{"compound": "Fm-3m Ag(100) on I-4 Cu2ZnSnSe4(100)", "method": "r2SCAN+rVV10", "remark": "this method failed a lab check: work of separation", "work of separation [J m⁻²]": 1.21}